First-principles data

Calculations on In₂TeS₂ (Cmc2₁) with r2SCAN yield an electronic permittivity by r2SCAN of 6.74.
With r2SCAN, we obtain for CaAu₂O₄ (I4₁/a) an electronic permittivity by r2SCAN of 6.12.
Calculations on zinc silicate-II with r2SCAN yield an electronic permittivity by r2SCAN of 3.22.
With r2SCAN, we obtain for Sr₃Sc₄O₉ (R3) an electronic permittivity by r2SCAN of 4.01.
Calculations on PbLa₂Te₄ (I4̄2d) with r2SCAN yield an electronic permittivity by r2SCAN of 12.26.
With r2SCAN, we obtain for Li2BeCl4 (Pnma) an electronic permittivity by r2SCAN of 2.73.
Calculations on stannite-type Ag₂ZnGeS₄ with r2SCAN yield an electronic permittivity by r2SCAN of 6.57.
Calculations on Sc₂TeS₂ (Immm) with r2SCAN yield an electronic permittivity by r2SCAN of 8.85.
Calculations on δ-Y2S3 (P21/m) with r2SCAN yield an electronic permittivity by r2SCAN of 5.95.
Calculations on BaLa4Ti4O15 (P3c1) with r2SCAN yield an electronic permittivity by r2SCAN of 5.31.
With r2SCAN, we obtain for La₂(CN₂)₃ (C2/c) an electronic permittivity by r2SCAN of 4.39.
With r2SCAN, we obtain for AgAlSiTe4 (I-4) an electronic permittivity by r2SCAN of 8.69.
Calculations on KAlTe₂ (I4/mcm) with r2SCAN yield an electronic permittivity by r2SCAN of 5.71.
Calculations on Mg₃TeO₆ (magnesium orthotellurate) (R3̄) with r2SCAN yield an electronic permittivity by r2SCAN of 3.11.
With r2SCAN, we obtain for TiS₃ (titanium trisulfide) (P2₁/m) an electronic permittivity by r2SCAN of 9.72.
Calculations on ordered Cu₃Ta₀.₅Nb₀.₅Se₄ (F4̄3m) with r2SCAN yield an electronic permittivity by r2SCAN of 6.75.
Calculations on MgIn₂Se₄ (magnesium indium selenide) (R3̄m) with r2SCAN yield an electronic permittivity by r2SCAN of 6.34.
Calculations on ilmenite-type cadmium metagermanate with r2SCAN yield an electronic permittivity by r2SCAN of 4.18.
Calculations on ordered MgTe₀.₇₅Se₀.₂₅ (P4̄m2) with r2SCAN yield an electronic permittivity by r2SCAN of 4.83.
Calculations on In₂SeS₂ (Cc) with r2SCAN yield an electronic permittivity by r2SCAN of 5.76.
With r2SCAN, we obtain for La₂₀Ag₃AuS₃₂ (I4̄) an electronic permittivity by r2SCAN of 7.53.
With r2SCAN, we obtain for LiBeAs (P4/nmm) an electronic permittivity by r2SCAN of 8.09.
Calculations on KCu₂AsS₃ (P1̄) with r2SCAN yield an electronic permittivity by r2SCAN of 7.29.
With r2SCAN, we obtain for Se (selenium) (R3̄) an electronic permittivity by r2SCAN of 9.82. Measurements on Se (α-monoclinic, P21/c) find an electronic permittivity of 6.1.
With r2SCAN, we obtain for LiNb3Cl8 (Cmce) an electronic permittivity by r2SCAN of 4.27.
With r2SCAN, we obtain for CsYZnTe₃ (Cmcm) an electronic permittivity by r2SCAN of 6.07.
Calculations on Bi₄As₂Se₃ (P3̄m1) with r2SCAN yield an electronic permittivity by r2SCAN of 32.10.
With r2SCAN, we obtain for ordered CdSn₀.₅Si₀.₅P₂ (I4̄) an electronic permittivity by r2SCAN of 10.04.
Calculations on SrBe₃O₄ (P6̄2c) with r2SCAN yield an electronic permittivity by r2SCAN of 2.98.
Calculations on InGa₂Te₃ (C2/m) with r2SCAN yield an electronic permittivity by r2SCAN of 8.73.
With r2SCAN, we obtain for polar orthorhombic zirconium oxide an electronic permittivity by r2SCAN of 5.04. Experimentally, ZrO2 (phase not stated) has an electronic permittivity of 4.8 (refractive index squared).
With r2SCAN, we obtain for AgMg₂GaS₄ (I4̄2m) an electronic permittivity by r2SCAN of 4.78.